Computed values

crystal, space group, system, theory, remark, top optical phonon [cm⁻¹]
BaAg2GaSn, Imm2, -, PBEsol, without LO-TO splitting, 184
tetragonal Ca3Ga2O6, I4/mmm, at 6 GPa, r²SCAN, without LO-TO splitting, 733
hexagonal Hf6PtAl2, P-62m, -, PET-MAD-S 1.6 (machine-learned potential), without LO-TO splitting, 307
Sn3Ge4S3Se4, R3m, -, SevenNet-l3i5 (machine-learned potential), without LO-TO splitting, 259